Calculated properties

HfAg in #129; vdW-DF2; stiffness matrix element C13 84.78 GPa; stiffness matrix element C33 105.4 GPa; stiffness matrix element C44 61.01 GPa; VRH Poisson's ratio 0.321; longitudinal sound speed in the polycrystalline material 3.633 km/s; v_t (polycrystal) 1.865 km/s